Calculated properties

Q: What does r²SCAN+U give for KV15F48 (space group P-1, triclinic)?
A: The elastic modulus (E) is 70 GPa.

Task: estimate the HSE06 result for Ba9BiV5O24 (space group Cm).
Answer: computed energy band gap 4.02 eV

Task: estimate the r²SCAN result for Li4BaSrCaSi2N6 (space group C2).
Answer: B0 97 GPa

Q: What does r²SCAN give for Ac2Si2S7 (space group P21/c, monoclinic)?
A: The average volume per atom is 24.2 A^3/atom.